Simulation summary

## Si, aluminum–vacancy pair, charge 0, spin 1/2, about C2h symmetry, nucleus: Si with 3 Si at 2.36 to 2.40 Å and 1 Al at 2.77 Å, with the most spin, mean of 2 alike
DD-PBE0 on HSE06 geometries results
remark: sensitive to the k-mesh
N↑ − N↓ in the atom's Voronoi cell: 0.153 electrons

## 4H-SiC [P63mc], defect pair of a fluorine dopant on a carbon site and a phosphorus dopant on a silicon site, 4H polytype, charge +1, spin 1/2, on the hexagonal site of Si and the quasi-cubic site of C, about C1 symmetry, nucleus: F with 2 Si at 1.77 Å, part of the defect, 2.58 Å from the atom with the most spin
PBEsol on HSE06 geometries results
N↑ − N↓ in the atom's Voronoi cell: 0.060 electrons

## alpha-quartz SiO2 [P3221], C on Si's site next to a vacancy of O, charge -1, spin 1/2, about C1 symmetry, nucleus: Si with 3 O at 1.61 to 1.65 Å and 1 C at 1.87 Å, 1.87 Å from the atom with the most spin
PBEsol on HSE06 geometries results
N↑ − N↓ in the atom's Voronoi cell: 0.057 electrons

## InGaZnO4 [P2/m], phosphorus dopant on an oxygen site, Ga and Zn ordered in rows, charge +2, spin 1/2, on the O site with 2 Ga and 2 Zn at a mean 2.03 Å, about C1 symmetry, nucleus: P with 1 O at 1.61 Å, 1 Zn at 2.30 Å and 2 Ga at 2.32 Å, part of the defect and with the most spin
r2SCAN on HSE06 geometries results
remark: this charge is never the stable one
N↑ − N↓ in the atom's Voronoi cell: 0.468 electrons